Within transition-state theory on r²SCAN+rVV10, the etch step (*N)2(*NH)SiF + HF(g) → (*N)(*NH)SiF2 + *NH (HF breaking the Si-N back bond (to *N), with a neighbouring group of the surface as the proton's relay) on (0001) face of beta-Si3N4 carrying 6.0 OH and 6.0 NH groups per square nanometer (lateral cell size: 1.50 nm²) (remark: this method missed its lab check on barriers; a higher saddle may lie on the way; a lower path may exist; the surface is metastable, as it has a lower form) is found to have a log10 of the rate of passage through the TS in s⁻¹ per free site from the gas-phase reactant at 1 Torr and 25 °C of -24.8, a log10 of the rate of passage through the TS in s⁻¹ per free site from the gas-phase reactant at 1 Torr and 250 °C of -13.0, a log10 of the rate of passage through the TS in s⁻¹ per free site from the gas-phase reactant at 1 Torr and 600 °C of -6.6, a log base 10 of the per-second reaction rate constant of the adsorbed species at 25 °C of -24.6, a log base 10 of the per-second reaction rate constant of the adsorbed species at 250 °C of -8.6 and a log base 10 of the per-second reaction rate constant of the adsorbed species at 600 °C of -0.1. Within r²SCAN on r²SCAN+rVV10 geometries, a t-HfO2 (101) slab in vacuum (P42/nmc, 5 cation layers) (indices w.r.t. 3.6×3.6×5.2 Å cell, O swapped for 2 F on both sides, 4× per side per 45 Å²) (remark: not checked against measurements; the bare film is only metastable; it may have no barrier to the lower form; only metastable) is found to have a reaction energy relative to the bare film per O replaced by 2 F, consuming HF and releasing H2O (negative if favorable) of -1.704 eV.